Simulation summary

orthorhombic AuBa₂ (space group #38) | PET-OMat-S (machine-learned potential) (remark: without LO-TO splitting) | highest zone-center phonon: 89 cm⁻¹